According to rev-vdW-DF2, an adlayer of NH on W(110) (1.14 nm² cell) has a ΔEf per adsorbate at 12.3 nm^-2 vs. NH3(g) and H2(g), mean of -1.37 eV and a ΔEf per adsorbate at 14.1 nm^-2 vs. NH3(g) and H2(g), mean of -1.30 eV.